Task: estimate the MACE-MPA-0 (machine-learned potential) result for ordered AlP0.5As0.5 (space group R3m) (+2% (0001) biaxial strain).
Answer: mean atomic volume 22.5 Å³ per atom

Task: estimate the PBE result for ZnCdSc4Se8 (space group C2) (constrained to the ZnCdIn4Se8 lattice) (remark: doubtful).
Answer: m_h* (harmonic average over directions) 2.707 mₑ

Task: estimate the PBEsol+D3(BJ) result for In3AsSb2 (space group I-4m2).
Answer: min. optical phonon freq. at Γ (imag. as negative) 34.28 1/cm

Task: estimate the PBE+D3 result for Sn3Si2GeSe12 (space group P1) (remark: doubtful: it includes the strain energy of another functional's geometry).
Answer: heat of formation -0.26 eV/atom

Q: What does PBEsol give for ordered InAs0.75P0.25 (space group P-43m)?
A: The heat of formation is -0.20 eV/atom.

Task: estimate the rev-vdW-DF2 result for ordered Hf0.25Zr0.75O2 (space group P-4m2) (+1.6% (001) biaxial strain).
Answer: electron effective mass m* 0.83 mₑ

Task: estimate the SevenNet-l3i5 (machine-learned potential) result for BiRuFe2O6 (space group R3).
Answer: single-crystal elastic constant C44 39.30 GPa

Q: What does PBE give for Ti2NbTaSi4 (space group Pmmm)?
A: The lattice constant a is 3.577 Å, the lattice constant b is 4.551 Å, the cell parameter along the c axis is 7.538 Å, the ρ_calc is 6.522 g/cm³, the average nearest-neighbour interatomic distance is 2.581 Å and the shortest Si nearest-neighbour distance is 2.562 Å.